Computed values

At the LDA level, In₃AgAu₃Sb₂ (I4̄m2) (-1% (110) biaxial strain) shows a calculated bandgap of 0.00 eV.

Measurements on unstrained MgSiN2 (Pna21) find a density of 3140 kg/m³ (ceramic, 300 K). At the PBEsol level, chalcopyrite MgSiN₂ (+2.4% (001) biaxial strain) shows a cell parameter a of 4.719 Å, a c-axis lattice parameter of 7.677 Å, a density of 3.123 g/cm3, a mean nearest-neighbour distance of 1.849 Å, a shortest Si–neighbor distance in the first coordination shell of 1.758 Å and a longest Si–X distance (X = first-shell neighbor) of 1.758 Å.

At the HSE12s level, Cu₁₅Ni (P6̄m2) shows an electronic density of states near the Fermi level (within about 0.4 eV) of 0.264 states/eV per atom.

According to AM05, InScLu₂N (P4/mmm) has a c33 of 214.0 GPa, a c44 of 84.48 GPa, a VRH Poisson's ratio of 0.191, a v_L (polycrystal) of 4.870 km/s, an isotropic aggregate V_S of 3.010 km/s and an elastic-constant Debye temperature T_D of 370.3 K.

According to r²SCAN, GaIn₇Sb₈ (P4̄m2) has a ΔE_f of -0.23 eV per atom.

At the PBEsol level, SnMg₆O₈ (Fm3̄m) shows a volume of 10.4 Å^3/atom.

According to PBEsol, ZrCu₂S₃ (Cc) has an avg. NN distance at the Zr site (4 neighbors) of 2.429 Å.

At the r²SCAN level, Al₂LuLaO₆ (P4/mmm) (external pressure of 12 GPa) shows a hole effective mass (harmonic mean over directions) of 0.869 m0.